* Al6P3As2Sb (space group Cm, #8), neutral Al vacancy (site 1 of 6), 36-atom cell, from the pure elements: BLYP (remark: doubtful: it includes the strain energy of another functional's geometry) formation energy E_f 3.24 eV
* Nb2W2S7Te (space group P3m1, #156), neutral S-on-W antisite (site 2 of 2), 36-atom cell, from the pure elements: HSE06+D3(BJ) (remark: doubtful: it includes the strain energy of another functional's geometry) formation energy E_f 4.86 eV
* La2Zn4GaAl3 (space group P-4m2, #115), neutral Zn-on-La antisite, 30-atom cell, from the pure elements: PET-MAD-S 1.6 (machine-learned potential) formation energy E_f 3.82 eV
* Ba2ZrGeO6 (space group Fm-3m, #225), neutral Zr vacancy, 40-atom cell, from the pure elements: r2SCAN+D3(BJ)-ATM formation energy E_f 16.12 eV
* W2S3Te (space group P2/m, #10), neutral Te-on-W antisite (next to 5 S and 1 Te), 24-atom cell, from the pure elements: rVV10 formation energy E_f 5.23 eV
* ZnCd3Se4 (space group P-43m), neutral Cd-on-Zn antisite, 32-atom cell, from the pure elements: DFT-PBEsol formation energy E_f 0.19 eV
* CaPtAs (space group P-6m2, #187), neutral As vacancy, 24-atom cell, from the pure elements: PET-OMAD-S (machine-learned potential) formation energy E_f 2.62 eV
* Nb4VN5 (space group P-6m2), neutral H interstitial, 40-atom cell, from the pure elements: DFT (r2SCAN) formation energy E_f 0.77 eV
* TaVMoRu (space group P4mm, #99), neutral vanadium-on-Ru antisite, 32-atom cell, from the pure elements: DFT (r2SCAN) formation energy E_f 0.67 eV
* Mn2CrGeS6 (space group R3, #146), neutral Li at an interstitial site, 30-atom cell, from the pure elements: MS-B86bl (remark: doubtful: it includes the strain energy of another functional's geometry) formation energy E_f -1.70 eV
* Pd3InAs (space group P1, #1), neutral Pd vacancy (site 6 of 6), 30-atom cell, from the pure elements: optB88-vdW (remark: doubtful: it includes the strain energy of another functional's geometry) formation energy E_f 0.96 eV
* Cd2BiAsO6 (space group Cmc21), neutral O vacancy (site 2 of 4), 40-atom cell, from the pure elements: r2SCAN+D3(BJ)-ATM formation energy E_f 2.37 eV
* Ti4SiC2Sb (space group P-6m2, #187), neutral Ti-on-Sb antisite, 32-atom cell, from the pure elements: PET-OMat-S (machine-learned potential) formation energy E_f 0.17 eV
* LiLuS2 (space group R-3m, #166), neutral Li vacancy, 28-atom cell, from the pure elements: MACE-MPA-0 (machine-learned potential) formation energy E_f 2.48 eV
* SrCu (space group Pnma, #62), neutral Sr vacancy (site 2 of 2), 32-atom cell, Sr-rich: r2SCAN+SOC (remark: doubtful: it includes the strain energy of another functional's geometry) formation energy E_f 1.84 eV
* NaAgN2O4 (space group Fdd2), neutral N vacancy (site 2 of 2), 32-atom cell, from the pure elements: DFT (r2SCAN) formation energy E_f 1.28 eV
* MgMnSi (space group P4/nmm, #129), neutral Mn vacancy, 24-atom cell, from the pure elements: DFT (r2SCAN) (remark: doubtful) formation energy E_f 1.64 eV
* CdZn4Te5 (space group I-4, #82), neutral Te self-interstitial, 30-atom cell, from the pure elements: OFR2 (remark: doubtful: it includes the strain energy of another functional's geometry) formation energy E_f 2.07 eV
* YVOSe2 (space group C2/m, #12), neutral Y vacancy, 30-atom cell, from the pure elements: hybrid DFT (HSE06) (remark: doubtful: it includes the strain energy of another functional's geometry) formation energy E_f 7.57 eV
* LuPdSn (space group P31m, #157), neutral Sn vacancy, 27-atom cell, from the pure elements: DFT-PBEsol formation energy E_f 2.47 eV
* In2GaAlN4 (space group P-42m), neutral Al-on-In antisite, 32-atom cell, from the pure elements: PET-OMat-S (machine-learned potential) formation energy E_f -2.80 eV
* WPt6Ni (space group P4/mmm), neutral Pt vacancy (next to 8 Pt and 4 W), 32-atom cell, from the pure elements: SevenNet-0 (machine-learned potential) formation energy E_f 0.90 eV
* AgGaSe2O8 (space group C2/m, #12), neutral Ag-on-Ga antisite, 48-atom cell, from the pure elements: MACE-MPA-0+D3(BJ) (machine-learned potential) formation energy E_f 4.84 eV
* Au12In3Bi (space group Amm2, #38), neutral Au vacancy (site 3 of 7), 32-atom cell, from the pure elements: DFT-PBEsol formation energy E_f 0.27 eV